Simulation summary

At the r²SCAN+rVV10 level, C5H7BrO2 in P212121 shows a single-crystal elastic constant C11 of 19.2 GPa, a single-crystal elastic constant C12 of 9.0 GPa, a single-crystal elastic constant C13 of 5.2 GPa, a single-crystal elastic constant C22 of 22.4 GPa, a single-crystal elastic constant C23 of 10.2 GPa and a single-crystal elastic constant C33 of 21.8 GPa. According to r2SCAN meta-GGA, the Zr-Pd-Zn compound Zr2PdZn3 in Fmmm has a single-crystal elastic constant C11 of 140 GPa, a single-crystal elastic constant C12 of 85.7 GPa, a single-crystal elastic constant C13 of 85.0 GPa, a single-crystal elastic constant C22 of 225 GPa, a single-crystal elastic constant C23 of 80.3 GPa and a single-crystal elastic constant C33 of 230 GPa. At the r²SCAN+U+rVV10 level, the cobalt manganese oxide CoMn2O6 in Cmce (remark: elastically unstable) shows a single-crystal elastic constant C11 of 355 GPa, a single-crystal elastic constant C12 of 77.7 GPa, a single-crystal elastic constant C13 of 25.5 GPa, a single-crystal elastic constant C22 of 353 GPa, a single-crystal elastic constant C23 of 9.8 GPa and a single-crystal elastic constant C33 of 46.1 GPa. According to r2SCAN meta-GGA, Sc12TiIn3 in P4/mmm has a single-crystal elastic constant C11 of 101 GPa, a single-crystal elastic constant C12 of 43.4 GPa, a single-crystal elastic constant C13 of 48.0 GPa, a single-crystal elastic constant C33 of 100 GPa, a single-crystal elastic constant C44 of 51.8 GPa and a single-crystal elastic constant C66 of 51.3 GPa. At the r2SCAN meta-GGA level, Sr2Ga2Sn3 in C2/m shows a single-crystal elastic constant C46 of -7.4 GPa. According to r²SCAN+U, the copper manganese oxide Cu3Mn2O8 in P-1 has a single-crystal elastic constant C24 of 14.7 GPa, a single-crystal elastic constant C25 of 10.6 GPa, a single-crystal elastic constant C26 of -17.8 GPa, a single-crystal elastic constant C34 of 21.0 GPa, a single-crystal elastic constant C35 of 32.0 GPa and a single-crystal elastic constant C36 of -9.5 GPa. According to r2SCAN meta-GGA, the Zr-Rh-Au compound Zr4Rh3Au in Imm2 has a single-crystal elastic constant C11 of 168 GPa, a single-crystal elastic constant C12 of 151 GPa, a single-crystal elastic constant C13 of 121 GPa, a single-crystal elastic constant C22 of 219 GPa, a single-crystal elastic constant C23 of 153 GPa and a single-crystal elastic constant C33 of 229 GPa. According to r²SCAN+rVV10, C8H16CuN8Pt in P-1 has a single-crystal elastic constant C45 of 1.4 GPa, a single-crystal elastic constant C46 of -0.2 GPa and a single-crystal elastic constant C56 of -2.0 GPa. According to r²SCAN+U, CrAlGeO6 in P4_2nm has a single-crystal elastic constant C11 of 326 GPa, a single-crystal elastic constant C12 of 197 GPa, a single-crystal elastic constant C13 of 158 GPa, a single-crystal elastic constant C33 of 509 GPa, a single-crystal elastic constant C44 of 157 GPa and a single-crystal elastic constant C66 of 236 GPa. At the r2SCAN meta-GGA level, VTi3C2P2 in P3m1 shows a single-crystal elastic constant C11 of 334 GPa, a single-crystal elastic constant C12 of 115 GPa, a single-crystal elastic constant C13 of 137 GPa, a single-crystal elastic constant C33 of 404 GPa, a single-crystal elastic constant C44 of 193 GPa and a single-crystal elastic constant C14 of 1.2 GPa. According to r²SCAN+rVV10, CsInSe2 in C2/c has a single-crystal elastic constant C11 of 33.3 GPa, a single-crystal elastic constant C12 of 18.2 GPa, a single-crystal elastic constant C13 of 18.0 GPa, a single-crystal elastic constant C22 of 33.2 GPa, a single-crystal elastic constant C23 of 17.9 GPa and a single-crystal elastic constant C33 of 42.7 GPa. At the r2SCAN meta-GGA level, LaMgPd2Al in I-4m2 shows a single-crystal elastic constant C11 of 110 GPa, a single-crystal elastic constant C12 of 74.2 GPa, a single-crystal elastic constant C13 of 76.8 GPa, a single-crystal elastic constant C33 of 116 GPa, a single-crystal elastic constant C44 of 22.5 GPa and a single-crystal elastic constant C66 of 15.2 GPa.